Computed values

Compound & Symmetry & Case & Functional & Remark & Threshold displacement energy (for any lasting damage) [eV] & Threshold displacement energy (for a Frenkel pair, not necessarily of the struck atom) [eV] \\
\hline
trisilicon tetranitride (Si$_{3}$N$_{4}$) & - & N knock-on, β-Si3N4 structure, off the threefold axes, bonded to 3 Si, 182-atom cell at 0 K, kicked about 3° off [11-20], 60° from pointing at a bonded neighbour, on a line that passes 1.4 Å from the N atom 2.5 Å ahead & r²SCAN molecular dynamics & not checked against measurements & 23.7 & 23.7 \\
Al2O3 & - & recoiling Al atom, corundum structure, bonded to 6 O, 190-atom cell at 0 K, kicked along [1 -0.12 -0.88 -0.05], 38° from pointing at a bonded neighbour, on a line that passes 0.8 Å from the Al atom 2.7 Å ahead & r²SCAN molecular dynamics & this method missed its lab check in oxides & 77.5 & 77.5 \\
carborundum (SiC) & F$\bar{4}$3m, No. 216 & C knock-on, bonded to 4 Si, 184-atom cell at 0 K, kicked about 3° off [111], 68° from pointing at a bonded neighbour, on a line that passes 1.6 Å from the Si atom 3.2 Å ahead & r²SCAN molecular dynamics & not checked against measurements & 19.7 & 21.6 \\
SiGe & F$\bar{4}$3m, No. 216 & Si knock-on, bonded to 4 Ge, 144-atom cell at 0 K, kicked along [0.27 -0.77 1], 48° from pointing at a bonded neighbour, on a line that passes 1.0 Å from the Si atom 3.8 Å ahead & r²SCAN molecular dynamics & not checked against measurements & 11.4 & 11.4 \\